First-principles data

formula & space group & case & theory & remark & E$_{form}$ [eV] \\
\hline
RbKZnGe & Amm2 & neutral native potassium interstitial, supercell size: 32 atoms, reference: pure elements & MS0 & doubtful: it includes the strain energy of another functional's geometry & 1.73 \\